Calculated properties

With SevenNet-l3i5 (machine-learned potential), we obtain for Sn2PbCaO6 (Pmm2) (remark: without LO-TO splitting) a highest zone-center phonon frequency of 711 cm-1.
Calculations on KNp2Te6 (Immm) (+3% biaxial strain in the (001) plane) with PBEsol yield a volume of 33.1 Å³/atom.
Calculations on FeMoTa2 (Fm-3m) with MACE-MPA-0 (machine-learned potential) yield a bulk modulus of 267 GPa.
Calculations on SnMg7 (Fm-3m) (+3% biaxial strain in the (001) plane) with SOGGA11 yield a calculated band gap of 0.00 eV.
With r2SCAN+D3(BJ), we obtain for BiSbS4 (P1) (P1 order with 50% unlike pairs) a calculated band gap of 1.21 eV.
Calculations on tetragonal TiBaO3 (+1.8% shear strain between [100] and [001]) with AK13 yield a calculated band gap of 2.42 eV. In experiments on unstrained TiBaO3 (perovskite, P4mm), the band gap is 3.3 eV (approximate).
Calculations on CrAs2 (Pnn2) (at 5 GPa) with r2SCAN yield a net magnetic moment of 0.00 μB/atom.
With rev-vdW-DF2, we obtain for PtSnTi2S8 (P3m1) a volume of 20.0 Å³/atom.
With r2SCAN, we obtain for Pt3O8 (R-3) a calculated band gap of 0.00 eV.
Calculations on SrZnSi2O6 (R-3) with PBEsol yield a shear modulus (Hill average) of 65.59 GPa, a Young's modulus (Hill average) of 168.6 GPa, an elastic constant C11 of 326.5 GPa, an elastic constant C12 of 105.4 GPa and an elastic constant C13 of 33.03 GPa.
Calculations on Mg4BeTe5 (I-4) with DD-PBE0 yield a calculated band gap of 3.51 eV.
Calculations on MgZn4S4Se (Imm2) with vdW-DF3-opt2 yield a mean electron effective mass of 0.16 m_e.